Computed values

Q: What does PW91 give for the (100) face of NiCoGeSi [P21] (9.0 Å thick)?
A: The electronic density of states near the Fermi level (within about 0.2 eV) is 0.532 states/eV per atom.

Q: What does r²SCAN give for the (100) face of TlAuSe2 [I-4m2] (5.5 Å thick)?
A: The electronic density of states near the Fermi level (within about 0.2 eV) is 0.709 states/eV per atom.